Q: What does r2SCAN+rVV10 give for ZrSeTe (C2/m) (+1.6% uniaxial strain along [100])?
A: The density of electronic states g(E) within roughly 0.2 eV on either side of the Fermi level is 0.087 states/eV per atom, the elastic strain energy is 0.687 meV/atom and the tension-positive uniaxial stress is 0.446 GPa.

Q: What does LDA give for 1T-PdSe₂ (P3̄m1)?
A: The density of electronic states g(E) within roughly 0.2 eV on either side of the Fermi level is 0.406 states/eV per atom and the Fermi velocity averaged over the Fermi surface is 5.923 10⁵ m/s.

Q: What does PBEsol give for Mg₃GaN (Pm3̄m)?
A: The density of electronic states g(E) within roughly 0.2 eV on either side of the Fermi level is 0.309 states/eV per atom, the VRH shear modulus G is 54.52 GPa, the VRH Young's modulus is 132.7 GPa, the single-crystal elastic constant C11 is 136.2 GPa, the single-crystal elastic constant C12 is 49.10 GPa and the single-crystal elastic constant C44 is 63.36 GPa.

Q: What does GW (G0W0 from PBE) give for Mn₃Rh (Pm3̄m)?
A: The density of electronic states g(E) within roughly 0.2 eV on either side of the Fermi level is 1.392 states/eV per atom and the Fermi velocity averaged over the Fermi surface is 2.865 10⁵ m/s.

Q: What does PBEsol give for ScPdCdZn (F4̄3m) (constrained to the ScPdAuZn lattice)?
A: The density of electronic states g(E) within roughly 0.2 eV on either side of the Fermi level is 0.551 states/eV per atom, the Fermi velocity averaged over the Fermi surface is 5.486 10⁵ m/s, the free-carrier plasma energy averaged over all directions is 5.322 eV and the ρ × λ (directional average) is 10.25 10⁻¹⁶ Ω m².

Q: What does vdW-DF-cx give for BaLuIn₂ (P4/mmm)?
A: The density of electronic states g(E) within roughly 0.2 eV on either side of the Fermi level is 0.707 states/eV per atom and the Fermi velocity averaged over the Fermi surface is 4.586 10⁵ m/s.

Q: What does PBEsol give for Cu2GeTe3 (Imm2) (-1% biaxial strain in the (010) plane)?
A: The density of electronic states g(E) within roughly 0.2 eV on either side of the Fermi level is 0.169 states/eV per atom, the elastic strain energy is 1.730 meV/atom and the half-trace of the in-plane stress tensor (compression negative) is -1.091 GPa.

Task: estimate the PBEsol result for Sn₂Si₃C₄Ge (R3m) (at p = 3 GPa).
Answer: density of electronic states g(E) within roughly 0.2 eV on either side of the Fermi level 0.128 states/eV per atom

Q: What does r2SCAN give for InGa₂N₂As (Imm2) (-0.75% equibiaxial strain in (001))?
A: The density of electronic states g(E) within roughly 0.2 eV on either side of the Fermi level is 0.108 states/eV per atom, the elastic strain energy is 0.872 meV/atom and the half-trace of the in-plane stress tensor (compression negative) is -1.132 GPa.

Q: What does r2SCAN+SOC give for B19 TiPt (+2% equibiaxial strain in (001))?
A: The density of electronic states g(E) within roughly 0.2 eV on either side of the Fermi level is 0.899 states/eV per atom, the Fermi velocity averaged over the Fermi surface is 3.323 10⁵ m/s, the elastic strain energy is 14.84 meV/atom and the half-trace of the in-plane stress tensor (compression negative) is 7.197 GPa.

Task: estimate the TASK result for PdF₃ (R3̄c) (under +5.4% shear between [11̄00] and [112̄0]).
Answer: density of electronic states g(E) within roughly 0.2 eV on either side of the Fermi level 0.561 states/eV per atom

Q: What does TPSS give for Ta₂CrIr (P4/mmm)?
A: The density of electronic states g(E) within roughly 0.2 eV on either side of the Fermi level is 0.690 states/eV per atom and the Fermi velocity averaged over the Fermi surface is 3.824 10⁵ m/s.

Task: estimate the PBEsol result for NiCuSb2 (P-3m1) (+1% biaxial strain in the (11-20) plane).
Answer: density of electronic states g(E) within roughly 0.2 eV on either side of the Fermi level 0.388 states/eV per atom, Fermi velocity averaged over the Fermi surface 7.270 10⁵ m/s, elastic strain energy 1.881 meV/atom and half-trace of the in-plane stress tensor (compression negative) 1.580 GPa

Task: estimate the HSE06 result for Nb₂HfC₃ (Immm) (constrained to the Nb₂TiC₃ lattice).
Answer: density of electronic states g(E) within roughly 0.2 eV on either side of the Fermi level 0.237 states/eV per atom

Task: estimate the LDA result for ScPd₄AlGa₂ (P4/mmm).
Answer: density of electronic states g(E) within roughly 0.2 eV on either side of the Fermi level 0.438 states/eV per atom

Q: What does AM05 give for CaHfPt₂ (P4/mmm) (constrained to the CaHfNi₂ lattice)?
A: The density of electronic states g(E) within roughly 0.2 eV on either side of the Fermi level is 0.484 states/eV per atom and the Fermi velocity averaged over the Fermi surface is 6.454 10⁵ m/s.

Task: estimate the WC result for WNi2Al3 (P4/mmm).
Answer: density of electronic states g(E) within roughly 0.2 eV on either side of the Fermi level 0.379 states/eV per atom

Task: estimate the PBEsol result for WCu₂Ni (Pmmm) (constrained to the WPt₂Ni lattice).
Answer: density of electronic states g(E) within roughly 0.2 eV on either side of the Fermi level 0.848 states/eV per atom, Fermi velocity averaged over the Fermi surface 2.843 10⁵ m/s, free-carrier plasma energy averaged over all directions 4.647 eV and ρ × λ (directional average) 9.569 10⁻¹⁶ Ω m²

Q: What does r2SCAN give for WPtCu (P4/nmm) (+1% equibiaxial strain in (110))?
A: The density of electronic states g(E) within roughly 0.2 eV on either side of the Fermi level is 0.439 states/eV per atom, the elastic strain energy is 2.119 meV/atom and the half-trace of the in-plane stress tensor (compression negative) is 2.321 GPa.

Q: What does HSE06 give for Zr₂NiGe (P2₁/m)?
A: The density of electronic states g(E) within roughly 0.2 eV on either side of the Fermi level is 0.640 states/eV per atom.

Q: What does PBEsol+SOC give for YGeBi (Cmcm)?
A: The density of electronic states g(E) within roughly 0.2 eV on either side of the Fermi level is 0.360 states/eV per atom.

Q: What does HSE06 give for Sc₂CuAl₃ (P6̄m2)?
A: The density of electronic states g(E) within roughly 0.2 eV on either side of the Fermi level is 0.418 states/eV per atom.

Task: estimate the HSEsol result for WTiRu₆ (P6̄m2).
Answer: density of electronic states g(E) within roughly 0.2 eV on either side of the Fermi level 0.872 states/eV per atom

Task: estimate the r2SCAN result for Nb₂ZrC₃ (Immm).
Answer: density of electronic states g(E) within roughly 0.2 eV on either side of the Fermi level 0.307 states/eV per atom, free-carrier plasma energy averaged over all directions 6.129 eV and ρ × λ (directional average) 9.962 10⁻¹⁶ Ω m²

Q: What does PBEsol give for Sc3PtIn2 (P4/mmm) (remark: doubtful)?
A: The density of electronic states g(E) within roughly 0.2 eV on either side of the Fermi level is 0.630 states/eV per atom.

Task: estimate the LDA result for CuGe₂P₃ (Imm2) (constrained to the CuSi₂P₃ lattice).
Answer: density of electronic states g(E) within roughly 0.2 eV on either side of the Fermi level 0.086 states/eV per atom

Q: What does r2SCAN+D3(BJ) give for Nb₄C₂SeSTe₂ (Cm) (+1.5% biaxial (100) strain at constant perpendicular cell length)?
A: The density of electronic states g(E) within roughly 0.2 eV on either side of the Fermi level is 0.182 states/eV per atom, the elastic strain energy is 7.207 meV/atom and the half-trace of the in-plane stress tensor (compression negative) is 4.192 GPa.

Q: What does HISS give for Sr₂Au₃Ge (R3̄m) (+1.5% equibiaxial strain in (0001))?
A: The density of electronic states g(E) within roughly 0.2 eV on either side of the Fermi level is 0.402 states/eV per atom and the half-trace of the in-plane stress tensor (compression negative) is 1.329 GPa.

Q: What does r2SCAN+rVV10 give for Cr₄Ga (I4/m)?
A: The density of electronic states g(E) within roughly 0.2 eV on either side of the Fermi level is 0.676 states/eV per atom.

Task: estimate the optB86b-vdW result for Ti₂Mo₂C₃ (C2/m) (constrained to the Ti₂Cr₂C₃ lattice).
Answer: density of electronic states g(E) within roughly 0.2 eV on either side of the Fermi level 0.378 states/eV per atom

Task: estimate the mBEEF result for NbW3 (Fm-3m).
Answer: density of electronic states g(E) within roughly 0.2 eV on either side of the Fermi level 0.403 states/eV per atom and Fermi velocity averaged over the Fermi surface 8.401 10⁵ m/s

Q: What does r2SCAN+SOC give for TiPt₃ (I4/mmm)?
A: The density of electronic states g(E) within roughly 0.2 eV on either side of the Fermi level is 0.551 states/eV per atom.